Computed values

We ran HSE06 on the Fe_{Si} defect in 4H-SiC (4H polytype, charge +1, spin 3/2, on the hexagonal site of Si, about C3v symmetry, nucleus: C with 4 Si at 1.88 to 1.90 Å, 4.77 Å from the atom with the most spin, mean of 3 alike) (remark: the ground state is unsure) and found that its isotropic ¹³C hyperfine coupling constant is 1.76 MHz, its ¹³C anisotropic hyperfine parameter b (A∥ = a + 2b) is -0.21 MHz, its Voronoi spin population of the atom is -0.004 electrons and its p-orbital spin population in the atom's PAW sphere is -0.004 electrons.